| Compound | Space group | Functional | Result | expt. |
|---|---|---|---|---|
| Au3LiS2 | Cccm, No. 66 | r2SCAN+rVV10, averaged at 300 K | mean hole mass 0.48 mₑ | - |
| ordered Hf0.5Zr0.5Se0.5S2.5 | Pm, No. 6 | r2SCAN+rVV10, averaged at 300 K | mean hole mass 1.48 mₑ | - |
| CdS | P3m1, No. 156 | a calculation of effective masses (r2SCAN on HSE06+D3's structure, without spin-orbit coupling) | mean hole mass 1.29 mₑ; density-of-states mass of the electrons 0.16 mₑ; electron mass in the lightest direction 0.16 mₑ; electron mass in the heaviest direction 0.19 mₑ; electrons' distance to the next band at their edge 1.09 eV; density-of-states mass of the holes 2.55 mₑ | CdS (P63mc): electron mass = 0.2 m_e (0 K); CdS (wurtzite, zincblende): hole mass = 0.8 m_e (300 K) |
| K2ZnSbCl | P63/mmc | a calculation of effective masses (r2SCAN on HSE06's structure, without spin-orbit coupling) | mean hole mass 0.41 mₑ; density-of-states mass of the electrons 0.20 mₑ; electron mass in the lightest direction 0.06 mₑ; electron mass in the heaviest direction 3.14 mₑ; electrons' distance to the next band at their edge 0.08 eV; density-of-states mass of the holes 1.66 mₑ | - |
| YAl3C3 | R3m | r2SCAN+rVV10, averaged at 300 K | mean hole mass 0.66 mₑ | - |
| MgNaSb | Pnma, No. 62 | a calculation of effective masses (r2SCAN on HSE06+D3's structure, without spin-orbit coupling) | mean hole mass 0.49 mₑ; density-of-states mass of the electrons 1.57 mₑ; electron mass in the lightest direction 0.38 mₑ; electron mass in the heaviest direction 0.70 mₑ; electrons' distance to the next band at their edge 0.00 eV; density-of-states mass of the holes 1.01 mₑ | - |
| YSr2H7 | Imm2, No. 44 | r2SCAN+rVV10, averaged at 300 K | mean hole mass 0.31 mₑ | - |
| Ta3Ba2KO10 | Amm2, No. 38 | r2SCAN, averaged at 300 K | mean hole mass 1.81 mₑ | - |
| In2CaP2 | R-3m, No. 166 | r2SCAN, averaged at 300 K | mean hole mass 0.22 mₑ | - |
| RbFeSeS | Immm | r2SCAN+rVV10, averaged at 300 K | mean hole mass 0.90 mₑ | - |
| InTe | R-3m, No. 166 | r2SCAN, averaged at 300 K | mean hole mass 0.29 mₑ | InTe (tetragonal, I4/mcm): hole mass = 0.26 m_e |
| β-SnS | Cmcm | a calculation of effective masses (r2SCAN on HSE06+D3's structure, without spin-orbit coupling) | mean hole mass 0.09 mₑ; density-of-states mass of the electrons 0.34 mₑ; electron mass in the lightest direction 0.08 mₑ; electron mass in the heaviest direction 0.77 mₑ; electrons' distance to the next band at their edge 3.39 eV; density-of-states mass of the holes 0.21 mₑ | SnS (Pnma): electron mass = 0.45 m_e (density-of-states, approximate); SnS (orthorhombic, Pnma): hole mass = 0.95 m_e (density-of-states) |
| MnHg2MgTe4 | I-42m, No. 121 | r2SCAN+rVV10, averaged at 300 K | mean hole mass 0.76 mₑ | - |
| RbH | Pm-3m, No. 221 | r2SCAN+rVV10, averaged at 300 K | mean hole mass 0.55 mₑ | - |
| Bi2PbOS3 | P4/nmm, No. 129 | r2SCAN+rVV10, averaged at 300 K | mean hole mass 0.38 mₑ | - |
| MoTe4I | P-1, No. 2 | r2SCAN, averaged at 300 K | mean hole mass 0.67 mₑ | - |
| TlCs2AsO3 | R3m, No. 160 | r2SCAN, averaged at 300 K | mean hole mass 0.51 mₑ | - |
| PbV2O6 | R3m | r2SCAN, averaged at 300 K | mean hole mass 1.22 mₑ | - |
| ZrMgN2 | P-6m2, No. 187 | r2SCAN+rVV10, averaged at 300 K | mean hole mass 0.42 mₑ | - |
| scheelite SrWO4 | I41/a | a calculation of effective masses (r2SCAN on HSE06's structure, without spin-orbit coupling) | mean hole mass 3.70 mₑ; density-of-states mass of the electrons 3.51 mₑ; electron mass in the lightest direction 2.33 mₑ; electron mass in the heaviest direction 9.37 mₑ; electrons' distance to the next band at their edge 0.36 eV; density-of-states mass of the holes 6.82 mₑ | - |
| Sn2InICl4 | I4/mcm, No. 140 | r2SCAN, averaged at 300 K | mean hole mass 0.61 mₑ | - |
| SrLi2GeO4 | I-42m, No. 121 | a calculation of effective masses (r2SCAN on HSE06's structure, without spin-orbit coupling) | mean hole mass 3.58 mₑ; density-of-states mass of the electrons 0.47 mₑ; electron mass in the lightest direction 0.42 mₑ; electron mass in the heaviest direction 0.51 mₑ; electrons' distance to the next band at their edge 1.98 eV; density-of-states mass of the holes 4.22 mₑ | - |
| chalcopyrite InLiTe2 | I-42d, No. 122 | r2SCAN+rVV10, averaged at 300 K | mean hole mass 0.71 mₑ | - |
| ordered Sn0.5Ge0.5I2 | P2_1, No. 4 | a calculation of effective masses (r2SCAN on HSE06+D3's structure, without spin-orbit coupling) | mean hole mass 0.41 mₑ; density-of-states mass of the electrons 2.51 mₑ; electron mass in the lightest direction 0.11 mₑ; electron mass in the heaviest direction 18.36 mₑ; electrons' distance to the next band at their edge 0.00 eV; density-of-states mass of the holes 1.64 mₑ | - |